At the HISS level, F_O in amorphous In-Ga-Zn-O (In:Ga:Zn = 1:3:2) (at an O site originally bonded to Ga at 1.79 Å, Zn at 1.94 Å, Zn at 2.10 Å, In at 2.41 Å) (remark: a learned potential made the glass; not checked against measurements; one site in one model; the ion has left its site, so it's more like an interstitial near a neutral vacancy) shows a (1+/1-) defect level below the bottom of the conduction band of -0.06 eV.
At the r2SCAN+rVV10 level, a free-standing (0001) film of 2 cation layers cut from wurtzite (P63mc) ZnO (2×2 cell, with 2 × (F⁻ added on the positive face and H⁺ added on the negative face) per 36 Å² cell) (remark: not checked against measurements) shows an average net cation charge from Bader analysis in cation layer 1, counted from the face with positive bound charge of 1.32 e and an average net cation charge from Bader analysis in cation layer 2, counted from the face with positive bound charge of 1.26 e.
According to HSE06//r2SCAN+rVV10, the reaction O(surface) + Cl2(g) → 2 Cl(surface) + 1/2 O2(g) on initially bare rutile-phase SnO$_{2}$(110) with O replaced by Cl (2 Cl per O) at an areal density of 2.3 O nm⁻² (1.29 nm² cell) (remark: not checked against measurements; sensitive to the slab's thickness) has a ΔE$_{r}$ averaged over coverage from 0 to this value of -1.30 eV.
At the r2SCAN-D4//ωB97X-D3(BJ) level, gaseous GeCl2(NMe3) (name: dichloro(trimethylamine)germanium) (remark: not checked against measurements) shows an ionisation energy (vertical) of 8.60 eV, an adiabatic ionisation potential (AIP) of 8.05 eV, an EA_ad (anion is a loosely bound fragment complex) of 0.56 eV and a negative-ion vertical detachment energy (ion made up of loosely held fragments) of 1.87 eV.
At the transition-state theory on RPBE with PBEsol's prefactor level, an Pd self-adatom on Pd(111) (remark: the same calculation in r2SCAN+rVV10 missed its lab check on barriers; the slab's magnetism may be an artefact) shows a per-path rate constant for hopping in the lowest-barrier direction at 25 °C of 3.4e+10 s⁻¹ and a per-path rate constant for hopping in the lowest-barrier direction at 100 °C of 7.7e+10 s⁻¹.
At the rev-vdW-DF2 level, scission of Si$_2$Cl$_6$* into SiCl$_2$SiCl$_3$* and Cl* on the (011) face of PtSi terminated by Si (axes b < a < c) shows a length of the breaking Si-Cl bond in the transition state of 2.21 Å, a ν$_{imag}$ of the transition state (magnitude, slab frozen) of 95 cm-1, a net atomic Bader charges summed over the adsorbate in the transition state of -0.26 e and an E$_{ZPE}$(TS) − E$_{ZPE}$(IS) of -0.02 eV.
At the transition-state theory with Eckart tunneling on r2SCAN-D4//ωB97X-D3(BJ) level, the gas-phase addition of BH$_{3}$ to VOCl$_{3}$ to form VH(BH$_{2}$O)Cl$_{3}$ (remark: not checked against measurements; one step's saddle wasn't found in DFT; overstated, as the saddle lies below the reactants; may be far slower at low pressure) shows a log10 k at 100 °C (high-pressure limit, k in cm³ molecule⁻¹ s⁻¹) of -12.6, a log10 k at 200 °C (high-pressure limit, k in cm³ molecule⁻¹ s⁻¹) of -12.8, a log10 k at 300 °C (high-pressure limit, k in cm³ molecule⁻¹ s⁻¹) of -12.8 and a log10 k at 400 °C (high-pressure limit, k in cm³ molecule⁻¹ s⁻¹) of -12.8.
At the r2SCAN+rVV10 level, one Zr atom on free-standing monolayer h-BN with a six-atom hole (one ring) whose 6 rim atoms each carry one H (where it lands) shows a Zr Bader charge of 1.08 e, a Hirshfeld spin population of Zr, N↑ − N↓ of 1.41 μB, a net spin moment of 2 μB, a distance of closest approach between Zr and H atoms of 1.92 Å and a distance of closest approach between Zr and B atoms of 2.31 Å.
According to HSE06, substitutional scandium in Si (charge 0, spin 1/2, about Cs symmetry, nucleus: Si with 4 Si at 2.35 to 2.36 Å, 7.17 Å from the atom with the most spin, mean of 2 alike) (remark: sensitive to the k-mesh) has a site spin magnetisation (Voronoi-cell integration) of 0.009 electrons and an atomic p spin population ρ$_{p}$ (PAW sphere) of 0.003 electrons.
According to LAK on r2SCAN geometries, an O atom (neighbours Zn at 1.88 Å (which has 4 O), Zn at 1.91 Å (4 O), Zn at 1.91 Å (3 O); 3.13 Å from the defect) at an O vacancy (charge +1; the missing O was bonded to 4 Zn; nearest metals Zn at 1.8 Å, Zn at 2.1 Å, Zn at 2.3 Å, Zn at 2.6 Å and Zn at 3.6 Å) in indium zinc oxide (amorphous, 1 In per 5 Zn) (remark: a learned potential made the glass; it may ionize in a larger cell; this form is never the stable one in HSE06) has an integrated s spin density within the atom's PAW sphere of 0.007 electrons and a p-electron spin moment of the atom within its PAW sphere of 0.051 electrons.
At the r2SCAN + a Boltzmann size-effect model level, L11 PtCu (space group R-3m) (averaged over orientations, single crystal with fully diffuse surfaces) (remark: not checked against measurements; its bulk resistivity comes from a calculation that missed its lab check) shows a film resistivity ρ at t = 5 nm, T = 295 K of 12.3 μΩ·cm, a film resistivity ρ at t = 10 nm, T = 295 K of 8.20 μΩ·cm, a film resistivity ρ at t = 20 nm, T = 295 K of 5.92 μΩ·cm and a film resistivity ρ at t = 50 nm, T = 295 K of 4.45 μΩ·cm.
At the HSE06 (partly with r2SCAN force constants) + T-matrix and Boltzmann transport level, hafnium replacing indium in rhombohedral GaInZnO$_{4}$ (space group R3m) (ordered model, charge +1, no free-carrier scattering, 1e20 defects/cm³, averaged over directions) (remark: the same calculation in r2SCAN missed its lab check on dopants that give free carriers; the defect's scattering is probably a little low; the real, disordered material conducts heat much less well) shows a LTC at 300 K with a 20 nm boundary MFP of 5.45 W m⁻¹ K⁻¹, a LTC at 300 K with a 100 nm boundary MFP of 9.56 W m⁻¹ K⁻¹ and a LTC at 300 K with a 1000 nm boundary MFP of 16.1 W m⁻¹ K⁻¹.